Computed values

| crystal | symmetry | functional | volume per atom [Å3/atom] |
|---|---|---|---|
| GaScN2 | P3m1, no. 156 | DFT (PBEsol) | 13 |